Calculated properties

(001)-oriented pyrite-type PdAs2 surface, film 6.0 angstroms in thickness by DFT-r2SCAN => average nearest-neighbor distance ⟨d_NN⟩ 2.397 Å, separation of the film's two opposite outermost atomic planes 4.103 Å, minimum interatomic distance 2.382 Å
(100)-oriented HfTiGe2Si2 surface (#5), film 8.7 angstroms in thickness by DFT-PBEsol => average nearest-neighbor distance ⟨d_NN⟩ 2.577 Å, separation of the film's two opposite outermost atomic planes 6.655 Å, minimum interatomic distance 2.541 Å